* prereaction complex for the ligand exchange MoO2I2(g) + BH3(g) → MoH(O)2I(g) + BH2I(g), multiplicity: singlet: PW6B95-D3(BJ)//ωB97X-D3(BJ) (remark: not checked against measurements) enthalpy at 298 K relative to the separated reactants -95.8 kJ/mol